Computed values

rev-vdW-DF2//r²SCAN+rVV10 gives the reaction Zn(dmae)* + Hdmae(g) → Zn(dmae)2* + H* (on O) (dmae = 2-dimethylaminoethoxide) at a top Zn atom (originally bonded to 3 O) on bare wz-ZnO(10-10) (A = 1.34 nm² per surface cell) (remark: not checked against measurements; crowded by its periodic images) a reaction energy of the ligand's uptake of -2.22 eV.